Compound, Symmetry, System, Method, Result
Sn4SiC3, "Pmm2, orthorhombic", -, rVV10, a 3.017 Å; lattice parameter b 3.569 Å; c 14.50 Å; crystallographic density Dx 5.731 g/cm³; average nearest-neighbour interatomic distance 2.239 Å; shortest center-to-vertex distance in the Sn coordination polyhedron 2.127 Å
TiNbN2, "P4/mmm, tetragonal", -0.8% uniaxial strain along [001], GGA-PBEsol, a 3.050 Å; c 4.256 Å; crystallographic density Dx 7.080 g/cm³; average nearest-neighbour interatomic distance 2.128 Å; shortest center-to-vertex distance in the Ti coordination polyhedron 2.128 Å; longest Ti–X distance (X = first-shell neighbor) 2.156 Å